Computed values

compound; symmetry; system; theory; calculated energy gap [eV]
ZrSnS3Se; Cm; ultrathin sheet, 2L; HSE06+D3; 0.90
intermetallic SrPd2InSn; P4/nmm; (100) surface plane, 7.0 Å thick; HSE06; 0.00
intermetallic Ni2CuAl2; R3m; (11-20) surface plane, 5.3 Å thick; HSE03; 0.00
intermetallic BaMg; -; (101) thin film, ~12 Å thick, outermost Ba replaced by La; vdW-DF-cx; 0.00
intermetallic NbRu3Ni2Al4; Amm2; (010) surface plane, 8.4 Å thick; HSE06; 0.00
intermetallic PtCu2Ag3; Cm; -; BEEF-vdW; 0.00
Mg2ZnO3 (magnesium zinc oxide); Cmc21; (100) surface plane, 9.8 Å thick; LDA; 2.55
intermetallic RhCo6Pd; Amm2; -; BEEF-vdW; 0.00